Relaxed structures from a DFT study of P on As's site at the perfect screw dislocation in GaAs (F-43m)

They can include metastable forms and reference structures, such as a clean host or a free molecule. Learned potentials proposed many of the starting structures, and made any amorphous part.

The defect in the dipole's cell (As287Ga288P), relaxed in r2SCAN:
576
Lattice="21.2493 -19.6576 2.0034 20.655 19.6576 -2.0062 0 0 16.0337" pbc="T T T"
Ga 30.106 10.233 -0.971
As 27.776 9.465 -0.755
Ga 13.838 6.892 -0.676
As 13.841 9.347 -0.747
As 25.465 6.182 -0.56
Ga 16.155 10.179 -0.596
Ga 23.124 10.262 -0.566
As 16.153 12.635 -0.562
Ga 25.43 13.558 -0.592
As 18.511 6.125 -0.502
Ga 20.821 6.966 -0.484
As 20.81 9.422 -0.527
As 23.114 12.719 -0.506
Ga 18.462 13.476 -0.473
Ga 18.541 3.673 -0.358
As 18.439 15.93 -0.327
Ga 20.738 16.785 -0.296
Ga 40.726 0.402 0.021
As 20.659 19.234 -0.034
Ga 5.788 0.483 0.111
Ga 29.995 0.559 0.265
As 25.699 -3.656 0.389
Ga 14.123 -2.954 0.383
As 5.687 2.923 0.384
Ga 35.977 3.606 0.426
Ga 28.013 -2.81 0.474
As 33.668 2.731 0.595
Ga 8.003 3.697 0.62
As 11.854 -3.882 0.694
As 8.008 6.163 0.733
As 30.402 -6.946 0.838
Ga 11.811 -6.297 0.773
Ga 31.286 6.955 0.906
As 10.334 9.403 0.983
As 31.291 9.413 0.983
As 9.46 -6.969 1.12
Ga 10.329 6.941 1.063
Ga 32.707 -6.137 1.193
As 28.94 6.255 1.219
Ga 12.664 10.179 1.208
As 32.692 -3.649 1.282
As 12.727 2.786 1.332
Ga 28.947 3.834 1.298
Ga 26.616 10.278 1.294
As 15.016 6.095 1.376
As 17.323 9.38 1.426
As 24.296 9.455 1.423
As 26.616 12.74 1.365
Ga 14.978 13.452 1.426
Ga 7.04 -2.767 1.528
Ga 15.031 3.636 1.522
As 21.991 6.156 1.528
Ga 17.332 6.924 1.478
Ga 24.303 6.999 1.452
Ga 19.636 10.219 1.477
As 19.624 12.674 1.527
Ga 21.934 13.516 1.523
As 4.739 -3.639 1.585
Ga 35.028 -2.922 1.578
As 26.661 2.908 1.582
As 10.712 -0.567 1.661
As 19.712 2.852 1.684
Ga 22.015 3.701 1.67
As 21.898 15.968 1.681
As 34.879 -0.478 1.888
Ga 12.946 0.37 1.919
Ga 26.608 0.44 1.905
As 17.506 -0.451 2.026
As 24.342 -0.396 1.986
Ga 2.281 0.439 2.003
Ga 19.799 0.405 1.973
Ga 37.209 0.376 1.998
As 6.956 -0.332 2.095
As 20.005 -16.806 2.29
Ga 22.308 -15.952 2.306
As 22.196 -3.691 2.289
Ga 17.571 -2.903 2.276
Ga 24.497 -2.836 2.327
As 22.282 -13.499 2.443
As 19.921 -6.988 2.442
Ga 22.231 -6.144 2.446
As 15.27 -3.751 2.405
As 37.165 2.815 2.383
Ga 4.533 3.732 2.406
Ga 17.623 -12.745 2.49
Ga 24.594 -12.661 2.517
As 17.618 -10.286 2.542
As 24.592 -10.203 2.547
Ga 19.932 -9.444 2.492
Ga 15.28 -6.205 2.539
As 15.307 -13.586 2.588
As 26.909 -6.905 2.606
As 29.266 -3.628 2.612
Ga 10.612 -2.914 2.614
Ga 26.905 -9.36 2.679
As 9.175 3.014 2.722
Ga 32.474 3.634 2.738
Ga 12.966 -9.477 2.759
As 12.969 -7.027 2.774
Ga 29.24 -6.097 2.785
As 32.476 6.1 2.834
Ga 30.035 0.599 2.886
Ga 30.111 10.248 3.04
Ga 9.075 0.609 3.068
As 11.522 6.111 3.137
As 33.916 -7.026 3.193
Ga 8.289 -6.1 3.189
As 30.128 3.002 3.249
Ga 11.524 3.643 3.231
Ga 13.84 6.922 3.337
Ga 27.782 7.008 3.281
As 13.829 9.385 3.267
As 27.784 9.464 3.272
As 8.314 -3.629 3.362
Ga 31.564 -2.912 3.355
Ga 16.15 10.193 3.412
Ga 23.121 10.253 3.443
As 16.141 12.649 3.446
Ga 25.427 13.548 3.409
As 18.504 6.114 3.505
As 25.467 6.189 3.451
Ga 20.816 6.958 3.522
As 20.808 9.414 3.479
As 23.112 12.709 3.5
Ga 18.453 13.486 3.537
As 36.218 -3.751 3.563
Ga 3.543 -2.833 3.649
As 16.219 2.812 3.587
Ga 25.489 3.734 3.571
Ga 38.519 -2.903 3.693
As 23.186 2.889 3.693
Ga 18.53 3.658 3.652
As 18.422 15.941 3.686
Ga 20.724 16.792 3.718
As 38.45 -0.452 3.94
As 27.918 -0.333 3.88
As 3.384 -0.394 3.991
As 20.964 -0.422 4.002
Ga 16.267 0.373 3.969
Ga 23.243 0.44 3.975
Ga 33.898 0.37 4.047
Ga 40.744 0.403 3.998
As 20.63 19.241 3.994
As 13.938 -0.481 4.071
Ga 5.652 0.44 4.075
As 23.479 -16.77 4.286
Ga 18.823 -15.998 4.326
As 18.739 -3.725 4.295
Ga 21.039 -2.871 4.266
As 31.667 -0.569 4.305
Ga 18.761 -6.179 4.441
As 25.691 -3.638 4.393
Ga 14.079 -2.926 4.39
Ga 27.993 -2.768 4.448
As 5.708 2.909 4.394
As 18.799 -13.542 4.472
As 25.761 -13.473 4.527
Ga 21.112 -12.697 4.456
As 21.104 -10.24 4.498
Ga 23.419 -9.399 4.534
As 16.453 -7.021 4.529
As 23.41 -6.941 4.475
Ga 35.982 3.634 4.453
Ga 14.144 -12.763 4.64
Ga 16.456 -9.476 4.564
Ga 25.725 -6.097 4.565
As 33.678 2.784 4.639
Ga 28.074 -12.653 4.699
As 14.145 -10.311 4.712
As 28.075 -10.201 4.705
As 11.745 -3.662 4.68
Ga 7.997 3.834 4.68
Ga 11.759 -6.147 4.774
As 7.987 6.257 4.757
Ga 30.401 -9.421 4.936
As 30.41 -6.967 4.852
Ga 31.282 6.936 4.906
As 10.337 9.416 4.994
As 31.288 9.398 4.985
As 9.451 -6.946 5.137
Ga 10.333 6.957 5.07
Ga 32.762 -6.296 5.197
As 28.964 6.154 5.24
As 32.804 -3.882 5.275
Ga 12.663 10.19 5.254
Ga 26.604 10.287 5.302
As 12.721 2.736 5.369
Ga 28.961 3.685 5.358
As 15.012 6.076 5.379
As 17.322 9.377 5.429
As 24.292 9.449 5.433
As 26.6 12.739 5.377
Ga 7.06 -2.81 5.502
Ga 15.028 3.611 5.538
As 21.986 6.157 5.536
Ga 17.327 6.918 5.484
Ga 24.297 6.993 5.463
Ga 19.637 10.218 5.482
As 19.628 12.675 5.528
Ga 14.978 13.448 5.451
Ga 21.941 13.52 5.527
As 4.746 -3.656 5.585
Ga 35.072 -2.955 5.586
As 26.643 2.923 5.593
Ga 9.04 0.556 5.674
As 19.711 2.852 5.689
Ga 22.014 3.704 5.674
As 21.91 15.976 5.68
As 35.139 -0.505 5.925
Ga 26.754 0.484 5.869
As 17.501 -0.459 5.974
As 6.831 -0.389 6.025
As 24.447 -0.379 5.993
Ga 2.272 0.439 6.049
Ga 19.784 0.402 5.951
Ga 37.379 0.377 6.014
Ga 12.852 0.33 6.134
As 20.005 -16.807 6.293
Ga 22.308 -15.959 6.309
As 22.212 -3.68 6.306
Ga 17.561 -2.907 6.271
Ga 24.516 -2.822 6.345
As 22.286 -13.504 6.449
As 15.262 -3.76 6.385
As 37.195 2.812 6.384
Ga 4.529 3.731 6.388
Ga 17.629 -12.733 6.502
Ga 24.597 -12.662 6.526
Ga 19.937 -9.436 6.504
As 19.928 -6.98 6.456
Ga 15.277 -6.214 6.534
Ga 22.24 -6.136 6.458
As 15.315 -13.567 6.61
As 17.623 -10.276 6.556
As 24.588 -10.207 6.554
As 26.9 -6.926 6.608
As 29.223 -3.649 6.591
Ga 12.96 -9.483 6.733
Ga 26.907 -9.384 6.681
As 12.959 -7.028 6.721
As 9.17 2.87 6.654
Ga 29.219 -6.106 6.781
Ga 10.61 -3.015 6.827
Ga 32.432 3.642 6.784
As 31.648 -0.59 6.898
As 32.46 6.106 6.851
Ga 30.106 10.231 7.046
As 10.696 -0.589 7.084
As 11.507 6.103 7.139
Ga 8.268 -6.108 7.21
Ga 31.563 -3.013 7.161
Ga 11.479 3.641 7.206
As 33.908 -7.013 7.272
As 30.128 2.859 7.344
Ga 13.839 6.891 7.341
Ga 27.776 7.011 7.255
As 13.842 9.345 7.271
As 27.777 9.46 7.264
As 8.271 -3.65 7.403
Ga 16.156 10.18 7.42
Ga 25.43 13.558 7.425
As 18.51 6.125 7.514
As 25.466 6.18 7.458
Ga 20.821 6.966 7.532
As 20.81 9.422 7.489
Ga 23.124 10.262 7.451
As 16.153 12.635 7.455
As 23.113 12.719 7.511
Ga 18.462 13.477 7.543
As 36.211 -3.757 7.603
Ga 3.56 -2.825 7.649
As 16.242 2.818 7.602
Ga 25.484 3.726 7.607
Ga 38.509 -2.906 7.719
As 23.178 2.888 7.699
Ga 18.541 3.673 7.659
As 18.438 15.93 7.689
Ga 20.738 16.785 7.72
Ga 33.8 0.326 7.848
Ga 23.238 0.438 7.949
As 38.441 -0.459 8.02
As 3.484 -0.381 8.002
As 20.94 -0.417 7.995
As 27.8 -0.382 7.978
Ga 16.429 0.382 7.972
Ga 40.724 0.402 8.042
As 20.66 19.234 7.984
As 14.188 -0.504 8.058
Ga 5.788 0.484 8.128
As 23.472 -16.767 8.299
Ga 18.837 -15.988 8.335
As 18.723 -3.719 8.3
Ga 21.025 -2.866 8.269
Ga 30.016 0.543 8.348
Ga 18.752 -6.175 8.448
As 25.704 -3.653 8.407
Ga 14.123 -2.954 8.4
As 5.687 2.924 8.401
Ga 35.979 3.608 8.444
As 18.808 -13.536 8.48
As 25.763 -13.471 8.539
Ga 21.118 -12.695 8.462
As 21.108 -10.24 8.506
Ga 23.421 -9.4 8.544
As 16.44 -7.014 8.539
As 23.413 -6.945 8.486
Ga 28.019 -2.803 8.495
Ga 16.446 -9.471 8.574
Ga 25.727 -6.106 8.573
As 33.673 2.732 8.617
Ga 8.003 3.697 8.636
Ga 14.13 -12.747 8.653
Ga 28.071 -12.629 8.743
As 14.125 -10.284 8.721
As 28.076 -10.179 8.731
As 11.853 -3.882 8.711
As 8.008 6.163 8.75
Ga 11.811 -6.298 8.79
Ga 30.408 -9.406 8.948
As 30.402 -6.941 8.856
Ga 31.285 6.953 8.922
As 10.334 9.403 9
As 31.291 9.411 9
As 9.46 -6.97 9.137
Ga 10.329 6.941 9.08
Ga 32.706 -6.133 9.221
As 28.943 6.243 9.24
Ga 12.665 10.177 9.226
As 32.685 -3.643 9.322
As 12.727 2.785 9.348
Ga 28.955 3.817 9.319
Ga 26.616 10.278 9.31
As 15.017 6.093 9.392
As 17.324 9.38 9.443
As 24.296 9.455 9.439
As 26.616 12.741 9.381
Ga 14.98 13.452 9.444
Ga 7.04 -2.767 9.545
Ga 15.031 3.635 9.539
As 21.991 6.157 9.544
Ga 17.332 6.924 9.494
Ga 24.302 6.999 9.468
Ga 19.636 10.219 9.493
As 19.624 12.674 9.543
Ga 21.934 13.515 9.54
As 4.739 -3.639 9.602
Ga 35.024 -2.925 9.596
As 26.663 2.906 9.602
As 10.712 -0.568 9.677
As 19.711 2.852 9.7
Ga 22.014 3.701 9.686
As 21.898 15.968 9.697
As 34.869 -0.483 9.922
Ga 12.946 0.37 9.936
Ga 26.623 0.44 9.93
As 17.505 -0.451 10.042
As 24.352 -0.394 10.008
Ga 2.282 0.439 10.02
Ga 19.798 0.405 9.989
Ga 37.2 0.374 10.024
As 6.957 -0.332 10.112
As 20.005 -16.805 10.308
Ga 22.308 -15.951 10.323
As 22.197 -3.69 10.306
Ga 17.571 -2.903 10.293
Ga 24.499 -2.835 10.344
As 15.27 -3.751 10.421
As 37.164 2.814 10.401
Ga 4.533 3.732 10.423
As 22.284 -13.497 10.46
Ga 17.624 -12.743 10.507
Ga 24.595 -12.659 10.534
Ga 19.932 -9.443 10.508
As 19.922 -6.987 10.459
Ga 22.232 -6.143 10.463
As 15.309 -13.585 10.606
As 17.619 -10.285 10.559
As 24.595 -10.2 10.564
As 26.916 -6.896 10.623
Ga 15.28 -6.205 10.556
As 29.28 -3.607 10.636
Ga 10.612 -2.914 10.63
Ga 26.909 -9.354 10.696
As 9.175 3.014 10.738
Ga 12.965 -9.477 10.776
As 12.969 -7.027 10.791
Ga 29.248 -6.082 10.803
Ga 32.475 3.637 10.757
As 32.476 6.101 10.852
Ga 30.089 0.565 10.973
Ga 9.075 0.609 11.085
Ga 30.111 10.249 11.056
As 33.918 -7.029 11.212
Ga 8.289 -6.1 11.205
Ga 11.524 3.642 11.247
As 11.522 6.11 11.153
As 30.136 2.985 11.275
Ga 27.78 7.009 11.294
As 13.83 9.382 11.283
As 27.783 9.465 11.287
As 8.314 -3.629 11.379
Ga 31.57 -2.849 11.397
Ga 13.84 6.92 11.353
Ga 16.151 10.191 11.429
Ga 25.426 13.549 11.425
As 18.504 6.114 11.522
As 25.466 6.189 11.468
Ga 20.815 6.958 11.538
As 20.807 9.414 11.496
Ga 23.121 10.254 11.459
As 16.143 12.648 11.463
As 23.112 12.709 11.516
As 36.219 -3.752 11.581
As 16.218 2.812 11.603
Ga 25.487 3.735 11.587
Ga 18.455 13.485 11.554
Ga 38.52 -2.905 11.711
Ga 3.543 -2.833 11.665
As 23.185 2.89 11.709
Ga 18.529 3.658 11.668
As 18.424 15.94 11.702
Ga 20.726 16.792 11.734
As 27.933 -0.334 11.91
As 38.452 -0.454 11.958
As 3.385 -0.394 12.007
As 20.962 -0.422 12.017
Ga 16.265 0.373 11.985
Ga 23.239 0.441 11.989
Ga 40.745 0.403 12.015
As 20.633 19.24 12.009
As 13.937 -0.482 12.087
Ga 33.836 0.341 12.069
Ga 5.653 0.44 12.092
As 23.48 -16.77 12.303
Ga 18.822 -16 12.344
As 18.738 -3.726 12.311
Ga 21.038 -2.871 12.282
P 31.675 -0.576 12.345
As 25.69 -3.639 12.41
Ga 14.078 -2.926 12.407
As 5.709 2.909 12.411
As 18.798 -13.543 12.49
As 25.761 -13.472 12.544
Ga 21.111 -12.698 12.473
As 21.104 -10.241 12.515
As 16.453 -7.022 12.546
As 23.41 -6.941 12.492
Ga 18.761 -6.18 12.458
Ga 27.99 -2.769 12.469
Ga 35.973 3.621 12.47
Ga 16.456 -9.476 12.581
Ga 23.419 -9.399 12.551
Ga 25.726 -6.098 12.581
Ga 14.144 -12.764 12.657
Ga 28.074 -12.652 12.715
As 14.145 -10.312 12.729
As 28.076 -10.199 12.722
As 11.744 -3.662 12.697
As 33.666 2.768 12.657
Ga 7.997 3.834 12.696
Ga 11.759 -6.147 12.791
As 7.987 6.256 12.773
As 30.41 -6.965 12.869
Ga 31.281 6.939 12.922
Ga 30.401 -9.42 12.952
As 10.338 9.415 13.01
As 31.287 9.4 13.002
Ga 10.333 6.957 13.086
As 9.451 -6.945 13.154
Ga 32.76 -6.291 13.207
As 32.807 -3.873 13.287
As 28.961 6.16 13.254
Ga 12.663 10.189 13.267
Ga 26.603 10.289 13.317
As 12.721 2.736 13.386
Ga 28.957 3.694 13.365
As 15.012 6.075 13.396
As 17.323 9.377 13.446
As 24.291 9.45 13.449
As 26.6 12.741 13.393
Ga 7.06 -2.81 13.518
Ga 17.328 6.917 13.501
Ga 24.296 6.994 13.479
Ga 19.637 10.217 13.499
As 19.629 12.675 13.546
Ga 14.98 13.447 13.467
Ga 21.941 13.52 13.544
As 4.746 -3.655 13.601
Ga 35.077 -2.956 13.606
As 26.641 2.923 13.608
Ga 15.028 3.61 13.555
As 21.985 6.158 13.552
Ga 9.04 0.556 13.691
As 19.71 2.852 13.705
Ga 22.012 3.705 13.689
As 21.911 15.976 13.697
As 35.13 -0.507 13.93
Ga 26.745 0.483 13.883
As 17.499 -0.459 13.99
As 6.832 -0.389 14.042
As 24.44 -0.379 14.006
Ga 19.781 0.402 13.966
Ga 37.373 0.377 14.025
Ga 2.274 0.439 14.066
Ga 12.852 0.33 14.151
As 20.006 -16.808 14.31
Ga 22.308 -15.959 14.326
As 22.209 -3.681 14.322
Ga 17.561 -2.908 14.287
As 15.262 -3.76 14.402
Ga 24.512 -2.822 14.36
As 37.193 2.81 14.401
Ga 4.529 3.73 14.405
As 22.285 -13.504 14.466
Ga 17.625 -12.738 14.519
Ga 24.596 -12.663 14.543
Ga 19.935 -9.439 14.52
As 19.927 -6.982 14.473
Ga 22.239 -6.138 14.474
As 15.31 -13.576 14.627
As 17.621 -10.28 14.573
As 24.588 -10.208 14.571
As 26.898 -6.928 14.625
Ga 15.276 -6.214 14.551
As 29.22 -3.654 14.606
Ga 12.96 -9.483 14.749
Ga 26.906 -9.386 14.698
As 12.959 -7.028 14.737
As 9.17 2.87 14.67
Ga 29.218 -6.111 14.8
Ga 10.61 -3.014 14.844
As 31.635 -0.583 14.836
Ga 32.43 3.644 14.794
As 32.458 6.108 14.867
As 10.697 -0.589 15.101
Ga 8.268 -6.107 15.227
Ga 31.558 -3.007 15.162
Ga 11.479 3.641 15.222
As 11.507 6.103 15.156
As 33.91 -7.014 15.28
Ga 27.772 7.017 15.268
As 8.271 -3.65 15.42
As 30.121 2.88 15.353
As 36.215 -3.759 15.62
As 16.242 2.818 15.62
Ga 25.482 3.727 15.621
Ga 38.513 -2.907 15.735
Ga 3.56 -2.825 15.666
As 23.176 2.889 15.714
Ga 33.794 0.329 15.846
As 38.443 -0.46 16.028
As 3.484 -0.381 16.019
As 20.935 -0.418 16.01
As 27.782 -0.389 15.985
Ga 16.429 0.382 15.99
Ga 23.231 0.439 15.961
As 14.188 -0.503 16.075
As 23.472 -16.768 16.315
As 18.722 -3.72 16.316
Ga 21.024 -2.867 16.285
Ga 18.836 -15.989 16.351
As 18.807 -13.538 16.496
Ga 21.117 -12.696 16.479
As 21.107 -10.242 16.522
As 23.41 -6.947 16.502
Ga 18.751 -6.175 16.465
As 25.763 -13.472 16.556
Ga 16.446 -9.472 16.59
Ga 23.42 -9.402 16.56
As 16.44 -7.015 16.555
Ga 25.724 -6.11 16.589
Ga 14.129 -12.748 16.669
As 14.124 -10.285 16.737
As 28.075 -10.181 16.748
Ga 28.07 -12.631 16.76
Ga 30.408 -9.41 16.964
